Simulation summary

CaTiIr2Si [I-4m2]
functional: r²SCAN
real permittivity ε′ at 633 nm: 6.1
Im(ε) at 633 nm: 10

LiCl2 [P-1]
functional: r2SCAN+rVV10
conduction-band density-of-states effective mass: 4.4 m0
CB effective density of states at 300 K: 2.3e+20 cm⁻³
CB1–CB2 separation: 4.71 eV
hole effective mass mh*: 2.0 m0
mh* (DOS): 5.1 m0
valence-band effective DOS at 300 K: 2.9e+20 cm⁻³